{"formula": "Al₂Se₃/Al₂Se₃ bilayer with α-In₂Se₃-type layers, octahedral sides outward and stacking sequence AcBbA BcCaB", "case": "stacking order: bottom → top, anions: uppercase", "xc": "optB86b-vdW", "remark": "not checked against measurements", "calculated band gap Eg [eV]": 1.54}
{"formula": "zinc-blende Al₀.₇₅Sc₀.₂₅N co-doped with 2.08% Hf on the cation sublattice and 2.08% C on the anion sublattice", "case": "fully relaxed, single Al₃₅Sc₁₂HfCN₄₇ SQS", "xc": "HSE06 on r2SCAN+rVV10 geometries", "remark": "this method missed its lab check", "calculated band gap Eg (counting any defect levels) [eV]": 3.27}